DFT-LDA gives Ag3CaSrBaO6 (space group Cm) (remark: doubtful: it includes the strain energy of another functional's geometry) an energy of mixing ΔE_mix (reference states: BaSr2Ag3O6 and BaCa2Ag3O6, both in space group C2/m) of 0.994 meV atom⁻¹.